{"compound": "MoSTe", "space_group": "P-3m1", "system": "sheet, 1 layer", "method": "SevenNet-0+D3(BJ) (machine-learned potential)", "cleavage energy [J/m2]": 0.62}
{"compound": "Al1 Ga2 O6 Sc1", "space_group": "R3, No. 146", "system": "cadmium on the gallium site (site 2 of 2), 1/8 substitution", "method": "r2SCAN meta-GGA", "calculated widest gap near the Fermi level [eV]": 4.194, "calculated gap between filled and empty levels [eV]": 0.000}
{"compound": "Cd1 Mg1 O4 Zn2", "space_group": "Amm2, No. 38", "method": "DFT-LDA", "remark": "doubtful: it includes the strain energy of another functional's geometry", "energy of mixing from MgZnO2 and CdZnO2 in the Cmmm structure [meV/atom]": 14.78}
{"compound": "MoN (molybdenum mononitride)", "space_group": "P63/mmc, No. 194", "method": "DFT-LDA", "density of states within about 0.4 eV of the Fermi level [states/eV per atom]": 0.429}
{"compound": "Sb4 Se3 Te3", "space_group": "Pm, No. 6", "system": "freestanding sheet, 1-layer-thick film", "method": "DFT-LDA", "remark": "doubtful", "electron affinity [eV]": 4.46}
{"compound": "Mg1 O2 Zn1", "space_group": "P4/mmm, No. 123", "method": "MACE-MPA-0 (machine-learned potential)", "bulk modulus [GPa]": 165}
{"compound": "Ga2 S1 Se1", "space_group": "P63mc, No. 186", "system": "freestanding sheet, number of layers: 2", "method": "r2SCAN+D3(BJ)", "remark": "doubtful", "ionization potential [eV]": 6.22}
{"compound": "TiSb2 (titanium diantimonide)", "space_group": "I4/mcm, No. 140", "system": "(101) surface, film 8.7 angstroms in thickness", "method": "MACE-MPA-0 (machine-learned potential)", "surface energy [J/m2]": 0.80}
{"compound": "WSSe", "system": "sheet", "method": "DFT-LDA", "remark": "doubtful", "electron affinity [eV]": 3.66}
{"compound": "SnBiSbS4", "space_group": "R3m", "system": "sheet, 1 layer", "method": "PBE0@PBE", "remark": "doubtful", "electron affinity [eV]": 4.81}
{"compound": "B2 Fe1 W2(100)", "space_group": "Immm, No. 71", "system": "film 9.5 angstroms in thickness", "method": "MACE-MPA-0 (machine-learned potential)", "surface energy [J/m2]": 3.98}
{"compound": "Ag1 As1 K2", "space_group": "Cmcm, No. 63", "system": "tin on the arsenic site, Sn doping level: 25%", "method": "HSE06@PBE", "remark": "doubtful", "calculated widest gap near the Fermi level [eV]": 0.633}